Simulation summary

| compound | symmetry | system | method | result |
|---|---|---|---|---|
| monoclinic Ge2STe | Cm | - | LDA | length of lattice vector a 7.011 Å; b-axis length 3.945 Å; c lattice constant 6.743 Å |
| monoclinic In3AlN4 | Cm | substitutional oxygen impurity at the nitrogen site (O_{N}) (site 3 of 4), 1 of 16 replaced | PBEsol | length of lattice vector a 12.63 Å; b-axis length 3.417 Å; c lattice constant 5.959 Å; ⟨d⟩ from the doped site to its 4 NNs 2.163 Å; relative change in volume per atom 0.642 % |